Rb4H2O2BrCl [Pm] was studied in HSE06, where its calculated direct band gap equals 5.069 eV.
Mg2Sc3AlO8 [R-3m] was studied in PBEsol, where its mean atomic volume equals 11.3 Å³/atom.
NiCu2Zn3 [P4/mmm] was studied in HSE06, where its density of states N(E) averaged over approximately E_F ± 0.2 eV equals 0.275 states/eV per atom.
Within r2SCAN, magnesium sulphide (MgS) [R3m] is found to have a length of lattice vector a of 4.019 angstrom, a c-axis length of 29.19 angstrom, a crystallographic density D_x of 2.063 g/cm³ and a mean nearest-neighbour distance of 2.450 angstrom. When MgS (cubic, Fm-3m) is measured, the density is 2.68 g/cm³ (theoretical density).
CuZnHgBSe4 [I-4] was studied in r2SCAN, where its effective mass of electrons equals 0.09 m_e.
MgRhZn [I4mm] was studied in HISS, where its density of states N(E) averaged over approximately E_F ± 0.2 eV equals 0.196 states/eV per atom and its ⟨v_F⟩ equals 10.19 10⁵ m/s.
magnesium molybdate (MgMoO4) [C2/c] was studied in r2SCAN (remark: doubtful: it includes the strain energy of another functional's geometry), where its ΔE relative to Cmcm equals 31.87 meV atom⁻¹.
Within PET-OMat-S (machine-learned potential), V4AuC2P [P-6m2] is found to have a mean atomic volume of 11.9 Å³/atom.
Cu3Au-type VIr3 (at 6 GPa) was studied in LDA, where its density of states N(E) averaged over approximately E_F ± 0.2 eV equals 0.559 states/eV per atom and its ⟨v_F⟩ equals 4.748 10⁵ m/s.
Within HLE17, Rb3K3TeS2Se3 [R3] (ε = +1.5% along [1-100], all other strain components zero) is found to have a calculated direct band gap of 1.692 eV.
palladium(II) sulfate (PdSO4) [C2/c] was studied in HSE06, where its calculated VBM–CBM gap equals 3.23 eV.
TiPdAl [P63/mmc] ((0001) biaxial strain, ε = -1%) was studied in r2SCAN+SOC, where its mean atomic volume equals 15.1 Å³/atom.
bismuth tantalate (BiTaO4) [Cm] was studied in DD-PBE0, where its calculated VBM–CBM gap equals 4.55 eV. Measurements on BiTaO4 (phase not stated) find a band gap of 2.7 eV.
Within r2SCAN+D3(BJ), ordered Ta3Te0.5S1.5 [Amm2] is found to have a calculated VBM–CBM gap of 0.00 eV.
α-VIr [Cmmm] (+1.2% uniaxial strain along [010]) was studied in SG4, where its calculated VBM–CBM gap equals 0.00 eV.
Within PBEsol, AgCu2InS4 [I-42m] is found to have a C33 of 94.58 GPa, a C44 of 23.19 GPa and a VRH Poisson's ratio of 0.409.
CdNSe3 [R-3] was studied in r2SCAN+D3(BJ), where its density of states N(E) averaged over approximately E_F ± 0.4 eV equals 0.195 states/eV per atom.
FeIr2Rh [I-4m2] (at 4 GPa) was studied in r2SCAN, where its length of lattice vector a equals 3.783 angstrom, its c-axis length equals 7.535 angstrom, its crystallographic density D_x equals 16.73 g/cm³ and its mean nearest-neighbour distance equals 2.670 angstrom.
LaZrBi [P4/nmm] was studied in PBEsol, where its mean atomic volume equals 28.4 Å³/atom.
Mg3Zn2Se5 [C2/m] was studied in r2SCANh, where its calculated VBM–CBM gap equals 1.44 eV.
Within r2SCAN, La2InNiB2N2 [P-4m2] is found to have a density of states N(E) averaged over approximately E_F ± 0.2 eV of 0.320 states/eV per atom.
B7N4As3 [I-4m2] was studied in GFN1-xTB (tight binding), where its effective mass of electrons equals 0.84 m_e.
Within WC, Y2NiN2 [I4/mmm] is found to have a density of states N(E) averaged over approximately E_F ± 0.2 eV of 0.247 states/eV per atom.
LiBaSF [P4/nmm] was studied in CAM-B3LYP, where its calculated direct band gap equals 7.691 eV.